| crystal | system | method | remark | log10 of the fractional coverage of physisorbed or chemisorbed intact molecules in equilibrium with the gas at 250 °C, not counting reactions |
|---|---|---|---|---|
| clean Cu(111) | HfCl4 adsorbed on a full inhibitor layer of trichloro(propyl)silane (bound by Si(nPr)Cl3 → SiC3H7Cl2* + Cl*; 2.0 per nm²), less one molecule per cell,, lateral cell area 1.48 nm², under 10 Pa of gas | transition-state theory on r²SCAN+rVV10 | not checked against measurements; with estimated vibrations | 0.0 |
| amorphous Si$_{3}$N$_{4}$ with surface densities of 4.3 NH$_{2}$ and 4.3 NH per nm² | HfCl4 adsorbed on a full inhibitor layer of acetylacetone (enol) (bound by Hacac + NH2* → C5H7O2* + NH3; 3.4 per nm²), less one molecule per cell,, lateral cell area 1.16 nm², under 10 Pa of gas | transition-state theory on r²SCAN+rVV10 | not checked against measurements; one patch of a glass that a learned potential made; the slab has a lower form; with estimated vibrations | -0.2 |